First-principles data

Ge–O bond cleavage in Ge(OH)₃-OGe(OH)₃ (a cluster model of GeO₂) by H₃PO₄ in aqueous solution, explicit solvation by 6 further H2O, 1 mol dm⁻³ etchant, by an associative mechanism by LC-ωPBE-D3(BJ)/SMD//B3LYP-D4 (remark: this method missed its lab check; in ωB97M-V/SMD it lies below a neighboring minimum, so is no barrier from that side) => Gibbs energy ΔG of transition state 2 (transfer of hydrogen) relative to the infinitely separated reactants at 25 °C 30.9 kJ mol⁻¹
wet-etch step in which aqueous F⁻ together with NH₄⁺ breaks the Si-Ge bond of SiH₃-GeH₃ (cluster model for SiGe), 3 extra explicit H2O, [preassociated etchant] = 1 M, associative mechanism by PBE0-D3(BJ)/SMD//B3LYP-D4 (remark: this method missed its lab check; no saddle was found, so a constrained structure stands in for it) => Gibbs free energy of TS2 (Si–Ge bond cleavage) relative to the separated reactants at 25 °C 73.6 kJ mol⁻¹, Gibbs energy of the third activated complex (Si-O bond forming) minus the summed Gibbs energies of the individual reactants at 25 °C 78.6 kJ mol⁻¹
reaction of aqueous HF₂⁻ with Si(SiH₃)₃-Cl (a cluster model of Si after halogen etching) that breaks the Si-Cl bond, no further explicit waters, etchant at 1 mol/L, associative path by PBE0-D3(BJ)/SMD//B3LYP-D4 (remark: this method missed its lab check; no saddle was found, so a constrained structure stands in for it; with so few waters the separated reactants lie too high, so the etchant seems too reactive) => Gibbs free energy of TS2 (Si–Cl bond cleavage) relative to the separated reactants at 25 °C -7.3 kJ mol⁻¹
Ge(OH)₃–SiH₃ + H₃O⁺(aq) (Ge–Si acid hydrolysis, SiGe cluster model), with 3 extra water molecules treated explicitly, 1 mol L⁻¹ etchant, via a dissociative pathway by PBE0-D3(BJ)/SMD//B3LYP-D4 (remark: this method missed its lab check; no saddle was found, so a constrained structure stands in for it; probably too high, as the hydronium must stay beside the bond) => relative Gibbs energy of TS2 (Ge-O formation and H transfer, 25 °C, separated reactants = 0) 183.1 kJ mol⁻¹
V-O bond breaking by F⁻(aq) in V₂O₅ modeled as a VO(OH)₂-OVO(OH)₂ cluster, 3 extra explicit H2O, [etchant] = 1 M, incoming ligand coordinates to the metal first by r2SCAN-D4/SMD//B3LYP-D4 (remark: this method missed its lab check; the vibrations don't confirm a saddle; includes the metal's uptake of water; the metal may hold too few waters; forms with a further bridge, which can be much lower, were left out) => Gibbs free energy of TS2 (V–O bond cleavage) relative to the separated reactants at 25 °C 18.5 kJ mol⁻¹
Si–C bond-breaking reaction between H2O and the organosilicate low-k model compound Si(OH)₃-CH₃ in the aqueous phase, 6 additional explicit waters, pure water, dissociative mechanism by LC-ωPBE-D3(BJ)/SMD//B3LYP-D4 (remark: this method missed its lab check; no saddle was found, so a constrained structure stands in for it) => ΔG‡(TS2) with respect to the separated reactants for Si–O bond formation at 25 °C 137.7 kJ mol⁻¹
Si–N bond cleavage in Si(CH₂SiH₃)(OH)₂-NHSiH₃ (a cluster model of SiCN) by H₃PO₄ together with H₃O⁺ in aqueous solution, 3 extra explicit H2O, [preassociated etchant] = 1 M, associative mechanism by ωB97M-V/SMD//B3LYP-D4 (remark: this method missed its lab check; in ωB97M-V/SMD it lies below a neighboring minimum, so is no barrier from that side) => Gibbs free energy of TS2 (Si–N bond cleavage) relative to the separated reactants at 25 °C 8.0 kJ mol⁻¹
the aqueous cleavage of the Si-Ge bond of Si(OH)3-Ge(SiH3)3 (a cluster model of SiGe) by OH⁻, 3 further explicit waters, etchant at 1 mol/L, associative path by LC-ωPBE-D3(BJ)/SMD//B3LYP-D4 (remark: this method missed its lab check; in ωB97M-V/SMD it lies below a neighboring minimum, so is no barrier from that side) => Gibbs free energy of TS2 (Si–Ge bond cleavage) relative to the separated reactants at 25 °C 14.5 kJ mol⁻¹
Ge(OH)₃–OGe(OH)₃ + H₃O⁺(aq) (Ge–O acid hydrolysis, GeO₂ cluster model), explicit solvation by 4 further H2O, 1 mol dm⁻³ etchant, by an associative mechanism by LC-ωPBE-D3(BJ)/SMD//B3LYP-D4 (remark: this method missed its lab check; in ωB97M-V/SMD it lies below a neighboring minimum, so is no barrier from that side; probably too high, as the hydronium must stay beside the bond) => Gibbs energy ΔG of transition state 2 (transfer of hydrogen) relative to the infinitely separated reactants at 25 °C 37.9 kJ mol⁻¹, free energy of the H-transfer transition state TS3 relative to the isolated reactants at 25 °C 36.1 kJ mol⁻¹
cleavage of the Si–Cl bond in Si(SiH₃)₃–Cl (a cluster model of halogen-etched silicon) by NH₃ in aqueous solution, explicit solvation by 3 further H2O, 1 mol dm⁻³ etchant, by an associative mechanism by DLPNO-CCSD(T)/CBS//B3LYP-D4 plus ωB97M-V/SMD solvation (remark: this method missed its lab check; no saddle was found, so a constrained structure stands in for it) => Gibbs free energy of TS2 (Si–Cl bond cleavage) relative to the separated reactants at 25 °C 48.8 kJ mol⁻¹
the aqueous cleavage of the Si-N bond of SiF3-N(CH3)2 (a cluster model of SiCN) by HF, 3 further explicit waters, etchant at 1 mol/L, associative path by ωB97M-V/C-PCM//B3LYP-D4 (remark: this method missed its lab check; in ωB97M-V/SMD it lies below a neighboring minimum, so is no barrier from that side) => TS2 free energy vs. free reactants (2 H transfers, 25 °C) 19.4 kJ mol⁻¹